First-principles data

Compound, Case, Functional, "lav(Hf), domain interior [Å]", "avg. Hf bond length, DW region [Å]", Mean Hf bond length at the transition state for domain-wall motion [Å]
180° domain wall on the (010) plane of Pca2_1 HfO2, "with the tetragonal pattern kept and the polar layers shifted by half a cell, strained across the polar axis by 0% along a and +1.5% along b", r2SCAN+rVV10, 2.150, 2.184, 2.129